Computed values

## Mn-Pd-Cu compound Mn₂Pd₆Cu [No. 69]
r2SCAN results
maximum ρλ over the transport axes: 11.7 ×10⁻¹⁶ Ω m²

## Mg6AgAu5 [Cmmm]
r2SCAN results
density of states at the Fermi energy: 0.26 per eV per atom

## LaAu₃Si₂ (lanthanum gold silicide) [No. 12]
r2SCAN results
shear modulus μ: 30.0 GPa
elastic modulus: 81.6 GPa
Poisson ratio (ν): 0.36
theoretical density: 11 g/cm3
modulus of hydrostatic compression: 95.7 GPa
elastic anisotropy (universal index): 1.9

## Ni-Au-Zn compound NiAu₄Zn₅ [No. 123]
r2SCAN results
E_form: -0.2 eV atom⁻¹

## Na3Pd5F12 [C2/m]
r2SCAN results
density of states at the Fermi energy: 0.091 per eV per atom

## NiCoTe₂O₆ [No. 5]
r²SCAN+U results
average spin moment per Ni atom including induced moments: 2 μB
average spin moment per Co atom including induced moments: 3 μB

## PbCuPdF6 [C2]
r²SCAN+U results
Bader partial charge averaged over Pb sites: 1.66 e
Bader partial charge averaged over Cu sites: 1.44 e
Bader partial charge averaged over Pd sites: 1.14 e
Bader partial charge averaged over F sites: -0.71 e

## Na₂BaPbSb₂ (sodium barium lead antimonide) [No. 26], 121Sb Mössbauer spectrum
r²SCAN+rVV10 results
average isomer shift relative to InSb: 0.21 mm/s

## CoRhIr2 [I-4m2]
r2SCAN results
remark: metallic, and in good metals electrons carry most of the heat
Pugh's ratio B/G: 1.78
P-wave velocity VP: 5.54 km/s
transverse elastic wave velocity vt: 3.14 km/s
average elastic wave velocity vm: 3.49 km/s
Debye temperature θD: 438 K
amorphous limit of the lattice thermal conductivity: 1.2 W/m·K

## La-Mg-Pt-Au compound LaMgPtAu [No. 160]
r2SCAN results
Mg–Pt nearest-neighbor distance: 2.71 Å
Mg–Au nearest-neighbor distance: 2.78 Å
La–Au nearest-neighbor distance: 3.14 Å

## Ti₂CuGe₂ (titanium copper germanide) [No. 12]
r2SCAN results
mean Bader basin volume V_Bader of Ti: 11.4 Å3
mean Bader basin volume V_Bader of Cu: 14.0 Å3
mean Bader basin volume V_Bader of Ge: 19.4 Å3

## Mg₂ZnRuO₆ (magnesium zinc ruthenium oxide) [No. 146]
r2SCAN results
Pugh's ratio B/G: 2.84
P-wave velocity VP: 6.51 km/s
transverse elastic wave velocity vt: 3.19 km/s
average elastic wave velocity vm: 3.58 km/s
Debye temperature θD: 489 K
amorphous limit of the lattice thermal conductivity: 1.5 W/m·K